When double perovskite Ca2FeMoO6 is calculated with r²SCAN+U, the avg. Bader vol. (Ca) is 11.3 Å^3, the avg. Bader vol. (Fe) is 7.5 Å^3, the avg. Bader vol. (Mo) is 9.1 Å^3 and the avg. Bader vol. (O) is 12.7 Å^3.

When Li3CeU2Se6 (C2/m) is calculated with r2SCAN meta-GGA, the avg. Bader vol. (Li) is 4.2 Å^3, the avg. Bader vol. (Ce) is 21.2 Å^3, the avg. Bader vol. (U) is 22.2 Å^3 and the avg. Bader vol. (Se) is 36.7 Å^3.

We ran r²SCAN+rVV10 on Na3BiNp2Se6 (C2/m) and found that its avg. Bader vol. (Na) is 9.7 Å^3, its avg. Bader vol. (Bi) is 23.4 Å^3, its avg. Bader vol. (Np) is 22.1 Å^3 and its avg. Bader vol. (Se) is 37.2 Å^3.

We ran r²SCAN+rVV10 on (NH4)2RuCl6 (Fm-3m) and found that its avg. Bader vol. (N) is 14.5 Å^3, its avg. Bader vol. (H) is 2.8 Å^3, its avg. Bader vol. (Ru) is 12.4 Å^3 and its avg. Bader vol. (Cl) is 27.5 Å^3.